Computed values

| Compound | System | Theory | Remark | Spin-resolved specific resistance (spin up) [fΩ m²] | Specific resistance of the spin-down channel [fΩ m²] |
|---|---|---|---|---|---|
| Co on the Al site at the Σ3 (112)[1$\bar{1}$0] symmetric tilt grain boundary of CsCl-type RuAl | with 4.59 solute atoms per square nanometre | PBEsol + Landauer transport | the same calculation in r2SCAN missed its lab check on pure metals' clean boundaries; what a magnetic solute adds depends strongly on the functional; may not be converged | 1.94 | 4.25 |